Calculated properties

ZnO in P6_3mc (wurtzite-type, compressed along [2-1-10] with transverse and shear stresses relaxed to zero) was studied in RPBE, where its true compressive stress at 0.8% compression equals 0.94 GPa, its true compressive stress at 2% compression equals 2.37 GPa, its true compressive stress at 4% compression equals 4.80 GPa, its true compressive stress at 6% compression equals 7.38 GPa, its true compressive stress at 8% compression equals 10.1 GPa and its true compressive stress at 10% compression equals 13.0 GPa. Within PBEsol on rescaled r2SCAN geometries, bromine trapped by the silicon vacancy in TiSi in Pnma (remark: not checked against measurements; the lowest interstitial has a host atom off its site, which may take a high barrier to reach; in the undisturbed crystal it would dissolve less, bind to vacancies more strongly and perhaps move faster; the small cell strains the interstitial, raising its energy) is found to have a base-10 logarithm of the number of vacancies per host atom needed to bind half of the bromine atoms at 100 °C of -84.9, a base-10 logarithm of the number of vacancies per host atom needed to bind half of the bromine atoms at 400 °C of -47.0 and a base-10 logarithm of the number of vacancies per host atom needed to bind half of the bromine atoms at 800 °C of -29.4. Within LAK on r2SCAN geometries, an H atom (neighbours Ga at 1.60 Å (which has 4 O), Zn at 1.84 Å (3 O); nearest O at 2.80 and 2.81 Å) at an O vacancy holding one H (charge +1; as H on metal; the missing O was bonded to 2 Ga and 1 Zn; nearest metals Ga at 1.8 Å, Zn at 2.0 Å, Ga at 3.1 Å, Ga at 3.5 Å and Zn at 3.6 Å) in amorphous ternary oxide containing gallium and zinc in a mole ratio of 1 to 1 (remark: such values missed their lab check, which had only other elements; a learned potential made the glass) is found to have a C_Q(²H) of 0.090 MHz and an asymmetry ηQ of the quadrupole coupling tensor of 0.10. Within rev-vdW-DF2, an ordered monolayer of the thiol C12H23F3S (R-SH → RS* + H*, R = 12,12,12-trifluorododecyl, H* on a surface anion) on clean rutile SnO2 (110) surface (3.11 molecules/nm², 2 per cell) (remark: sensitive to the slab's thickness) is found to have a count of tail torsion angles in the gauche state of 0 per cell, a mean count of surface attachment bonds of 1 per molecule and an average length of the bonds between the molecule's sulfur and surface tin of 2.51 angstrom.